NiRuMo2 (space group Cmmm)
functional: DFT-r2SCAN
intrinsic resistivity at 300 K: 13.0 uOhm cm

D022 NbAl3 (space group I4/mmm), -0.8% biaxial strain in the (110) plane
functional: DFT-PBEsol
remark: without LO-TO splitting
maximum zone-center phonon frequency (no LO-TO splitting): 374 cm⁻¹

NaHSe (space group R3m)
functional: DFT-PBEsol
enthalpy of formation: -0.58 eV atom⁻¹
observed: NaHSe (II, R-3m): formation enthalpy -27.8 kcal/mol

Bi3AuCu2Ca6 (space group Immm)
functional: DFT-r2SCAN
enthalpy of formation: -0.65 eV atom⁻¹

Al3P2As (space group P-4m2), P = 2 GPa
functional: DFT-HSE06
calculated minimum direct energy gap: 2.083 eV

GaHf2Sb3 (space group P-4m2)
functional: DFT-r2SCAN
calculated energy gap: 0.00 eV

GaCu3 (space group Pm-3m)
functional: rMS-RPBEl
density of states N(E) averaged over approximately EF ± 0.4 eV: 0.294 states/eV per atom

SiGeC3 (space group Cm)
functional: rev-vdW-DF2
V/N: 10.6 Å3/atom

Mo6RuCo (space group Pm-3)
functional: optPBE-vdW
magnetic moment: 0.17 μB per atom

SnCd2O4 (space group C2/m)
functional: SevenNet-l3i5+D3(BJ) (machine-learned potential)
bulk modulus K: 97 GPa

ZnSiF6 (space group R-3)
functional: DFT-HSE06
calculated energy gap: 8.43 eV

Ag2ScGaSSe3 (space group P1)
functional: DFT-r2SCAN
electron band mass: 0.86 m0

Ba2La2S3OCl2 (space group Pm)
functional: DFT-HSE06
electron band mass: 0.58 m0

Pb3Sn2Si3 (space group Amm2)
functional: MACE-MPA-0 (machine-learned potential)
bulk modulus K: 39 GPa

AlLi2H5 (space group P4/mmm)
functional: DFT-PBEsol
calculated minimum direct energy gap: 1.730 eV

Al3GaN3As (space group Pm), -0.8% uniaxial deformation along [100]
functional: PET-OMat-S (machine-learned potential)
V/N: 13.4 Å3/atom